Computed values

compound  symmetry  system  method  remark  result
alpha-quartz SiO2  P3221  F on O's site next to interstitial H, net spin 0 μB at charge +2 and 1 μB at charge +1, in a metastable form at charge +1  HISS  one charge is never the lowest (negative U); the pair isn't bound at some charges; the carrier changes its orbital on the way; one vibration describes it poorly; from an extrapolated curve; such barriers missed their lab check, and real ones can be far lower  non-radiative electron-capture barrier by Marcus theory, starting from charge state +2 0.03 eV; Marcus hole-capture barrier, q = +1 0.73 eV
beta-silicon nitride  -  Si-Al pair (Si$_\text{N}$–Al$_\text{Si}$), at the N site with 3 Si neighbors (average distance 1.74 Å), spin moment 0 μB in the 0 charge state and 1 μB in the -1 charge state, with the 0 charge state in a metastable structure  HISS  a lower electronic state was found; one charge is never the lowest (negative U); the pair isn't bound at some charges; other motions may carry the capture; one vibration describes it poorly; such barriers missed their lab check, and real ones can be far lower  Marcus hole-capture barrier, q = -1 0.78 eV
diamond cubic Si  Fd-3m  Se on Si's site next to interstitial Cl, net spin 0 μB at charge +1 and 1 μB at charge 0  DD-r2SCAN  it has rearranged away from the named sites; such barriers missed their lab check, and real ones can be far lower  non-radiative electron-capture barrier by Marcus theory, starting from charge state +1 0.15 eV
monoclinic IGZO  P2/m  F-W pair (F$_\text{i}$–W$_\text{In}$), ordered cation arrangement, at the In site with 6 O nearest neighbours, mean distance 2.19 Å, net magnetization 0 μB in charge state +2 and 1 μB in charge state +1, metastable structure in charge state +1  HISS  such barriers missed their lab check, and real ones can be far lower  non-radiative electron-capture barrier by Marcus theory, starting from charge state +2 0.00 eV; E$_{b}$,p (classical, CC diagram, q = +1 before capture) 0.66 eV; Marcus hole-capture barrier, q = +1 0.51 eV
wurtzite ZnO  P63mc  Mg on Zn's site next to a vacancy of O, net spin 1 μB at charge +1 and 0 μB at charge 0  HISS  one charge is never the lowest (negative U); the pair isn't bound at some charges; such barriers missed their lab check, and real ones can be far lower  non-radiative electron-capture barrier by Marcus theory, starting from charge state +1 0.00 eV; E$_{b}$,p (classical, CC diagram, q = 0 before capture) 0.19 eV; Marcus hole-capture barrier, q = 0 0.17 eV
hexagonal gallium nitride  -  Mg-Cd pair (Mg$_\text{Ga}$–Cd$_\text{Ga}$), total spin moment of 2 μB in the 0 charge state and 1 μB in the -1 charge state  r²SCAN  such barriers missed their lab check, and real ones can be far lower  Marcus hole-capture barrier, q = -1 0.00 eV
cubic zinc sulfide  -  Au-on-Zn substitution (Au$_\text{Zn}$), total spin moment of 2 μB in the +1 charge state and 1 μB in the 0 charge state  r²SCAN  from an extrapolated curve; such barriers missed their lab check, and real ones can be far lower  Marcus hole-capture barrier, q = 0 0.01 eV
zinc-blende GaP  F-43m  Zr on Ga's site, net spin 0 μB at charge +1 and 1 μB at charge 0  DD-r2SCAN  such barriers missed their lab check, and real ones can be far lower  non-radiative electron-capture barrier by Marcus theory, starting from charge state +1 2.12 eV
α-Al2O3  R-3c  Ga on Al's site next to interstitial H, net spin 0 μB at charge +1 and 1 μB at charge 0, in a metastable form at charge +1  DD-r2SCAN  one charge is never the lowest (negative U); other motions may carry the capture; one vibration describes it poorly; from an extrapolated curve; such barriers missed their lab check, and real ones can be far lower  Marcus hole-capture barrier, q = 0 0.36 eV
m-hafnium oxide  -  N-Ti pair (N$_\text{i}$–Ti$_\text{Hf}$), μ$_{tot}$(q = -1) = 0 μB, μ$_{tot}$(q = -2) = 1 μB, q = -2 in a metastable atomic configuration  HISS  one charge is never the lowest (negative U); one vibration describes it poorly; the host also self-traps holes; such barriers missed their lab check, and real ones can be far lower  Marcus hole-capture barrier, q = -2 2.33 eV
antiferrodistortive strontium titanate  -  Cu-on-Ti substitution (Cu$_\text{Ti}$), total spin moment of 2 μB in the -1 charge state and 1 μB in the -2 charge state  HSE  depends on the cell's size; may include a distortion of the host itself; such barriers missed their lab check, and real ones can be far lower  non-radiative electron-capture barrier by Marcus theory, starting from charge state -1 0.32 eV; E$_{b}$,p (classical, CC diagram, q = -2 before capture) 0.02 eV; Marcus hole-capture barrier, q = -2 0.02 eV
C-type yttrium oxide  -  Al-on-Y substitution (Al$_\text{Y}$), on Y bonded to 6 O at 2.28 Å on average, magnetization 1 μB per cell at charge +1 and 0 μB per cell at charge 0  DD-r2SCAN  the host also self-traps holes; such barriers missed their lab check, and real ones can be far lower  Marcus hole-capture barrier, q = 0 0.02 eV
zinc-blende GaAs  F-43m  Bi on Ga's site, net spin 0 μB at charge +2 and 1 μB at charge +1  DD-r2SCAN  such barriers missed their lab check, and real ones can be far lower  non-radiative electron-capture barrier by Marcus theory, starting from charge state +2 1.83 eV; E$_{b}$,p (classical, CC diagram, q = +1 before capture) 0.04 eV; Marcus hole-capture barrier, q = +1 0.03 eV
zincblende aluminum arsenide  F-43m  Ge-on-Al substitution (Ge$_\text{Al}$), total spin moment of 0 μB in the +1 charge state and 1 μB in the 0 charge state  r²SCAN  such barriers missed their lab check, and real ones can be far lower  non-radiative electron-capture barrier by Marcus theory, starting from charge state +1 0.00 eV; E$_{b}$,p (classical, CC diagram, q = 0 before capture) 2.48 eV; Marcus hole-capture barrier, q = 0 2.37 eV
tetragonal rutile tin dioxide  -  Zn-on-Sn substitution (Zn$_\text{Sn}$), total spin moment of 3 μB in the +1 charge state and 2 μB in the 0 charge state  DD-r2SCAN  the same atoms are lower as another defect; the carrier changes its orbital on the way; such barriers missed their lab check, and real ones can be far lower  non-radiative electron-capture barrier by Marcus theory, starting from charge state +1 0.52 eV; Marcus hole-capture barrier, q = 0 0.00 eV
HfZrO4  Pc  interstitial N, net spin 1 μB at charge +4 and 0 μB at charge +3, in a metastable form at charge +3  r²SCAN  one charge is never the lowest (negative U); one charge would lose its carrier to a band; from an extrapolated curve; such barriers missed their lab check, and real ones can be far lower  non-radiative electron-capture barrier by Marcus theory, starting from charge state +4 1.53 eV
bixbyite indium oxide  Ia-3  Pd-on-In substitution (Pd$_\text{In}$), on In bonded to 6 O at 2.18 Å on average, magnetization 0 μB per cell at charge +1 and 1 μB per cell at charge 0  HSE  from an extrapolated curve; such barriers missed their lab check, and real ones can be far lower  non-radiative electron-capture barrier by Marcus theory, starting from charge state +1 0.16 eV
4H-silicon carbide  -  vacancy-Sc pair (V$_\text{C}$–Sc$_\text{Si}$), at the h site of C and the k site of Si, spin moment 0 μB in charge state +1 and 1 μB in charge state 0  HSE  such barriers missed their lab check, and real ones can be far lower  non-radiative electron-capture barrier by Marcus theory, starting from charge state +1 0.65 eV; E$_{b}$,p (classical, CC diagram, q = 0 before capture) 0.59 eV; Marcus hole-capture barrier, q = 0 0.57 eV
zincblende boron nitride  -  vanadium-on-B substitution, total spin moment of 1 μB in the +1 charge state and 2 μB in the 0 charge state  HSE  such barriers missed their lab check, and real ones can be far lower  Marcus hole-capture barrier, q = 0 0.92 eV